First-principles data

Formula  Space group  Case  Functional  Remark  Result
PtPdTe3Se  -  neutral selenium vacancy in a sheet, calculated in a cell of 24 atoms  BEEF-vdW  -  density of states within about 0.4 eV of the Fermi level 0.450 states/eV per atom
cubic LaAg4Zn  No. 216  strontium at the lanthanum position, sublattice concentration 1/4  HSE06  -  density of states within about 0.4 eV of the Fermi level 0.402 states/eV per atom
tetragonal Hf3Zr2CN4  No. 107  phosphorus at the carbon position, sublattice concentration 1/5  PBEsol  -  density of states within about 0.4 eV of the Fermi level 0.275 states/eV per atom
rhombohedral BaMo6Te8  No. 148  neutral tellurium self-interstitial, calculated in a cell of 30 atoms  HSE06  doubtful: the average over energy may be far from the value at the Fermi level itself, and can even change the other way  density of states within about 0.4 eV of the Fermi level 0.229 states/eV per atom
D022 NbPd3  I4/mmm  -  MS-B86bl  -  density of states within about 0.4 eV of the Fermi level 0.479 states/eV per atom
tetragonal ScRhAu2  No. 123  neutral gold-on-scandium antisite, calculated in a cell of 32 atoms  r²SCAN  -  density of states within about 0.4 eV of the Fermi level 0.269 states/eV per atom
tetragonal InCuFe2Se4  No. 121  -  PBEsol  -  density of states within about 0.4 eV of the Fermi level 0.682 states/eV per atom; largest spin moment on one atom 2.843 μB
cubic copper selenophosphate  No. 215  -  OFR2  -  density of states within about 0.4 eV of the Fermi level 0.388 states/eV per atom
CaYSe2  R-3m  Cl substituting for Se, 1 in 14  r²SCAN  -  density of states within about 0.4 eV of the Fermi level 0.371 states/eV per atom
2Ha-tantalum diselenide  -  strontium at the tantalum position, sublattice concentration 1/8  r²SCAN  doubtful: the cells may differ in a second way, such as a distortion that only some of them made, so their differences needn't come from the stated change  density of states within about 0.4 eV of the Fermi level 0.562 states/eV per atom
hexagonal Nb2WAlC2  No. 186  -  vdW-DF-cx  -  density of states within about 0.4 eV of the Fermi level 0.398 states/eV per atom
rhombohedral Y4Zn3Sn  No. 166  cadmium at the tin position, with 25% cadmium  r²SCAN+D3(BJ)-ATM  -  density of states within about 0.4 eV of the Fermi level 0.649 states/eV per atom
cubic Cu3BiS4  No. 215  -  optPBE-vdW  -  density of states within about 0.4 eV of the Fermi level 0.677 states/eV per atom
tetragonal Pt2AuCu9  No. 123  neutral platinum-on-copper antisite (site 4 of 4), calculated in a cell of 48 atoms  r²SCAN  -  density of states within about 0.4 eV of the Fermi level 0.340 states/eV per atom
Ti2Pd2InGa  P-6m2  neutral Ga vacancy, 36-atom cell  mBEEF  -  density of states within about 0.4 eV of the Fermi level 0.702 states/eV per atom
cubic Ca3YAu4  No. 229  -  WC  -  density of states within about 0.4 eV of the Fermi level 0.637 states/eV per atom
tetragonal Si4CGe3  No. 115  tin at the germanium position (site 1 of 2), sublattice concentration 1/12  HSE06  -  density of states within about 0.4 eV of the Fermi level 0.040 states/eV per atom
orthorhombic Ta4Re3Ir  No. 47  -  TPSS  -  density of states within about 0.4 eV of the Fermi level 0.617 states/eV per atom
rhombohedral Zr2Ta3C5  No. 166  oxygen at the carbon position (site 3 of 3), with 20% oxygen  r²SCAN+SOC  -  density of states within about 0.4 eV of the Fermi level 0.370 states/eV per atom
W2Mo5C7  P-6m2  Ta substituting for Mo (site 1 of 3), 20% Ta  PBEsol  -  density of states within about 0.4 eV of the Fermi level 0.279 states/eV per atom
Y3Fe4Si4  I-42m  Ti substituting for Y, 1 in 9  LDA  -  density of states within about 0.4 eV of the Fermi level 0.856 states/eV per atom
monoclinic CaIrB  No. 12  -  PBEsol  -  density of states within about 0.4 eV of the Fermi level 0.288 states/eV per atom; shear modulus (Hill average) 24.39 GPa; Young's modulus (Hill average) 67.82 GPa; Poisson's ratio (Hill average) 0.390; longitudinal speed of sound in a polycrystal 4.213 km/s; transverse speed of sound in a polycrystal 1.787 km/s
fluorite-type platinum dialuminide  No. 225  bismuth at the aluminum position, sublattice concentration 1/16  LDA  -  density of states within about 0.4 eV of the Fermi level 0.388 states/eV per atom
tetragonal BaMg2Si2  No. 139  lanthanum at the barium position, sublattice concentration 1/5  PBEsol  -  density of states within about 0.4 eV of the Fermi level 0.383 states/eV per atom
monoclinic TaWV2C4  No. 10  -  PBEsol  -  density of states within about 0.4 eV of the Fermi level 0.485 states/eV per atom
tetragonal MoIrCo2  No. 123  silver at the iridium position, sublattice concentration 1/8  r²SCAN  -  density of states within about 0.4 eV of the Fermi level 0.828 states/eV per atom; spin polarisation near the Fermi level 12.07 %; net spin moment of the cell 14.06 μB; largest spin moment on one atom 1.286 μB
Zr6N5  C2/m  -  LDA  -  density of states within about 0.4 eV of the Fermi level 0.370 states/eV per atom
Ti2TaMo6  C2/m  neutral Mo vacancy (14-fold site), 27-atom cell  SG4  -  density of states within about 0.4 eV of the Fermi level 0.984 states/eV per atom
V3C2  Cmcm  -  r²SCAN  -  density of states within about 0.4 eV of the Fermi level 0.478 states/eV per atom
SrPtCuGa2  Cmme  Ge substituting for Ga (5-fold site), 1 in 12  BEEF-vdW  -  density of states within about 0.4 eV of the Fermi level 0.469 states/eV per atom
tetragonal Ru3IrNiAl5  No. 99  -  r²SCAN  -  density of states within about 0.4 eV of the Fermi level 0.468 states/eV per atom
Ba2SrAu  P4/mmm  -  r²SCAN+SOC  -  density of states within about 0.4 eV of the Fermi level 0.991 states/eV per atom